Calculated properties

YFeB (space group P4/nmm, tetragonal) by r2SCAN+rVV10 → atomic volume 15.7 Å³/atom
SrClBr (space group R-3m, rhombohedral), +1% isotropic strain within the (11-20) plane by r2SCAN → static dielectric constant ε0 7.9